We ran r2SCAN meta-GGA on diffusion of the interstitial H along the (114)[1-10] symmetric tilt grain boundary in C11b MoSi2 (remark: not checked against measurements) and found that its defect segregation energy with respect to bulk MoSi2 (negative = bound) is -0.83 eV.
We ran RPBE on diffusion of the interstitial C along the coincidence interface of tetragonal MoSi2(110) with N-terminated WC-type TaN(0001) (near-coincidence 4:9 cell, rotated through 0.1°, TaN layer under 2.8% and 2.5% in-plane strain) (remark: the same calculation in r2SCAN missed its lab check; an idealized interface; metastable, as the host can rebuild around the defect; some host atoms leave their sites in the lowest form) and found that its defect segregation energy with respect to bulk MoSi2 (negative = bound) is -2.90 eV.